Simulation summary

DFT (r2SCAN) gives the Si self-interstitial (Si_i) in alpha-quartz silicon(IV) oxide [P3_221] (charge +2) (remark: such values missed their lab check) an initial-state O 1s core-level binding energy shift relative to the pristine crystal for an atom 3.8 Å from the defect center (higher value of 2 inequivalent site types at that distance) of 3.03 eV and an O 1s XPS binding energy shift from the pristine host (initial-state approximation, one atom 4.5 Å away from the defect center) of 1.74 eV.